Calculations on an In atom (neighbours O at 1.99, 2.08, 2.11, 2.23 and 2.36 Å; nearest metal In at 3.24 Å; 2.27 Å from the defect) at an O vacancy (charge +2; the missing O was bonded to 3 In; nearest metals In at 2.3 Å, In at 2.3 Å, In at 2.6 Å, In at 3.0 Å and In at 3.5 Å) in amorphous In2O3 with DFT-r2SCAN (remark: not checked against measurements; a learned potential made the glass; includes a lasting rearrangement of the glass; without the cell's charged background, about 0.2 eV higher per unit of positive charge; with the core hole its sign may differ) yield an initial-state indium 1s core-electron binding energy minus its mean value in the film without defects of 0.19 eV and an initial-state indium 1s core-electron binding energy minus that of the same atom without the defect of 0.51 eV.
Calculations on an In atom (bonded to 7 O; to 6 O without the defect; 3.53 Å from the defect) at an O vacancy holding one H (charge +1; as H on metal; the missing O was bonded to 1 In and 2 Ga; nearest metals In at 1.6 Å, Ga at 1.9 Å, Ga at 3.2 Å, In at 3.2 Å and Ga at 3.3 Å) in In-Ga-O in the amorphous phase (In:Ga at. ratio 2:1) with DFT-r2SCAN (remark: not checked against measurements; a learned potential made the glass; includes a lasting rearrangement of the glass; without the cell's charged background, about 0.2 eV higher per unit of positive charge; with the core hole its sign may differ) yield an initial-state indium 1s core-electron binding energy minus its mean value in the film without defects of -0.15 eV and an initial-state indium 1s core-electron binding energy minus that of the same atom without the defect of -0.05 eV.
Calculations on an In atom (bonded to 6 O; 3.94 Å from the defect) at an O vacancy holding one H (charge +1; as H on metal; the missing O was bonded to 1 In and 2 Zn; nearest metals Zn at 1.8 Å, Zn at 1.9 Å, In at 2.0 Å, In at 3.2 Å and In at 3.7 Å) in In-Zn-O in the amorphous phase (In:Zn at. ratio 5:1) with DFT-r2SCAN (remark: not checked against measurements; a learned potential made the glass; without the cell's charged background, about 0.2 eV higher per unit of positive charge; with the core hole its sign may differ) yield an initial-state indium 1s core-electron binding energy minus its mean value in the film without defects of -0.22 eV and an initial-state indium 1s core-electron binding energy minus that of the same atom without the defect of -0.02 eV.
Calculations on an In atom (bonded to 6 O; 2.98 Å from the defect) at interstitial H (charge -1; as a hydroxyl; nearest metals Ga at 2.5 Å, Zn at 2.5 Å, In at 3.0 Å, In at 3.0 Å and Ga at 3.0 Å) in amorphous In-Ga-Zn-O (In:Ga:Zn = 1:3:6) with DFT-r2SCAN (remark: not checked against measurements; a learned potential made the glass; it may ionize in a larger cell; metals trap two of the electrons, and in HSE06 such forms are almost never as stable as charge +1; without the cell's charged background, about 0.2 eV higher per unit of positive charge; with the core hole its sign may differ) yield an initial-state indium 1s core-electron binding energy minus its mean value in the film without defects of -0.37 eV and an initial-state indium 1s core-electron binding energy minus that of the same atom without the defect of 0.07 eV.
With DFT-r2SCAN, we obtain for an In atom (bonded to 5 O; to 6 O without the defect; 2.17 Å from the defect) at an O vacancy with one H 2.3 Å away (charge -1; as H on metal; the missing O was bonded to 2 In and 1 Ga; the metals nearest to the vacant site are Ga at 1.4 Å, In at 1.8 Å, In at 2.2 Å, Ga at 3.3 Å and Zn at 3.5 Å) in amorphous InGaZnO4 (cooled at 3 K/ps) (remark: not checked against measurements; a learned potential made the glass; metals trap two of the electrons, and in HSE06 such forms are almost never as stable as charge +1; without the cell's charged background, about 0.2 eV higher per unit of positive charge; with the core hole its sign may differ) an initial-state indium 1s core-electron binding energy minus its mean value in the film without defects of 0.34 eV and an initial-state indium 1s core-electron binding energy minus that of the same atom without the defect of 0.36 eV.
Calculations on an In atom (bonded to 6 O; 3.79 Å from the defect) at an O vacancy (charge +2; the missing O was bonded to 3 In; nearest metals In at 2.0 Å, In at 2.5 Å, In at 3.4 Å, In at 3.5 Å and In at 3.7 Å) in amorphous In-Zn oxide (In:Zn = 2:1) with DFT-r2SCAN (remark: not checked against measurements; a learned potential made the glass; without the cell's charged background, about 0.2 eV higher per unit of positive charge; with the core hole its sign may differ) yield an initial-state indium 1s core-electron binding energy minus its mean value in the film without defects of 0.16 eV and an initial-state indium 1s core-electron binding energy minus that of the same atom without the defect of 0.01 eV.
Calculations on an In atom (bonded to 5 O; 3.22 Å from the defect) at an O vacancy holding one H (charge -1; as H on metal; the missing O was bonded to 1 In, 2 Ga and 1 Zn; nearest metals Ga at 1.6 Å, Ga at 1.6 Å, Zn at 2.1 Å, In at 2.1 Å and In at 3.7 Å) in amorphous In-Ga-Zn-O (In:Ga:Zn = 2:1:1) with DFT-r2SCAN (remark: not checked against measurements; a learned potential made the glass; it may ionize in a larger cell; metals trap two of the electrons, and in HSE06 such forms are almost never as stable as charge +1; without the cell's charged background, about 0.2 eV higher per unit of positive charge; with the core hole its sign may differ) yield an initial-state indium 1s core-electron binding energy minus its mean value in the film without defects of 0.34 eV and an initial-state indium 1s core-electron binding energy minus that of the same atom without the defect of -0.06 eV.
With DFT-r2SCAN, we obtain for an In atom (bonded to 5 O; 3.58 Å from the defect) at an O vacancy holding two H (charge +2; as one H on metal and a hydroxyl; the missing O was bonded to 3 Ga; nearest metals Ga at 1.9 Å, Ga at 2.0 Å, Ga at 2.4 Å, In at 3.3 Å and Ga at 3.3 Å) in In-Ga-O in the amorphous phase (In:Ga at. ratio 1:1) (remark: not checked against measurements; a learned potential made the glass; without the cell's charged background, about 0.2 eV higher per unit of positive charge; with the core hole its sign may differ) an initial-state indium 1s core-electron binding energy minus its mean value in the film without defects of -0.05 eV and an initial-state indium 1s core-electron binding energy minus that of the same atom without the defect of 0.05 eV.
With DFT-r2SCAN, we obtain for an In atom (bonded to 6 O; 2.78 Å from the defect) at interstitial H (charge +1; as a hydroxyl; nearest metals Ga at 2.5 Å, In at 2.6 Å, In at 2.6 Å, In at 2.8 Å and Zn at 3.2 Å) in amorphous In-Ga-Zn-O (In:Ga:Zn = 2:3:1) (remark: not checked against measurements; a learned potential made the glass; includes a lasting rearrangement of the glass; without the cell's charged background, about 0.2 eV higher per unit of positive charge; with the core hole its sign may differ) an initial-state indium 1s core-electron binding energy minus its mean value in the film without defects of 0.00 eV and an initial-state indium 1s core-electron binding energy minus that of the same atom without the defect of 0.17 eV.
Calculations on an In atom (with a share of the trapped electrons; neighbours O at 2.13, 2.20, 2.24, 2.39 and 2.42 Å; nearest metal Zn at 2.60 Å; 3.0 Å from the defect) at interstitial H (charge -1; as a hydroxyl; nearest metals Zn at 2.5 Å, Zn at 2.5 Å, Zn at 2.6 Å, Zn at 2.7 Å and In at 2.9 Å) in In-Zn-O in the amorphous phase (In:Zn at. ratio 1:5) with DFT-r2SCAN (remark: not checked against measurements; a learned potential made the glass; it may ionize in a larger cell; metals trap two of the electrons, and in HSE06 such forms are almost never as stable as charge +1; includes a lasting rearrangement of the glass; without the cell's charged background, about 0.2 eV higher per unit of positive charge; with the core hole its sign may differ) yield an initial-state indium 1s core-electron binding energy minus its mean value in the film without defects of 0.13 eV and an initial-state indium 1s core-electron binding energy minus that of the same atom without the defect of -0.07 eV.
With DFT-r2SCAN, we obtain for an In atom (with a share of the trapped electrons; neighbours O at 2.05, 2.09 and 2.23 Å; nearest metal Ga at 2.62 Å; 2.1 Å from the defect) at an O vacancy holding one H (charge -1; as H on metal; the missing O was bonded to 2 In, 1 Ga and 1 Zn; nearest metals Ga at 2.1 Å, In at 2.1 Å, Zn at 2.5 Å, In at 2.5 Å and In at 3.6 Å) in amorphous In-Ga-Zn-O (In:Ga:Zn = 3:2:1) (remark: not checked against measurements; a learned potential made the glass; metals trap two of the electrons, and in HSE06 such forms are almost never as stable as charge +1; includes a lasting rearrangement of the glass; without the cell's charged background, about 0.2 eV higher per unit of positive charge; with the core hole its sign may differ) an initial-state indium 1s core-electron binding energy minus its mean value in the film without defects of 0.31 eV and an initial-state indium 1s core-electron binding energy minus that of the same atom without the defect of 0.20 eV.
Calculations on an In atom (bonded to 4 O; to 5 O without the defect; 3.83 Å from the defect) at an O vacancy holding one H (charge +1; as H on metal; the missing O was bonded to 3 Ga; nearest metals Ga at 1.9 Å, Ga at 2.1 Å, Ga at 2.4 Å, Ga at 3.4 Å and Ga at 3.6 Å) in In-Ga-O in the amorphous phase (In:Ga at. ratio 1:5) with DFT-r2SCAN (remark: not checked against measurements; a learned potential made the glass; includes a lasting rearrangement of the glass; without the cell's charged background, about 0.2 eV higher per unit of positive charge; with the core hole its sign may differ) yield an initial-state indium 1s core-electron binding energy minus its mean value in the film without defects of 0.68 eV and an initial-state indium 1s core-electron binding energy minus that of the same atom without the defect of 0.44 eV.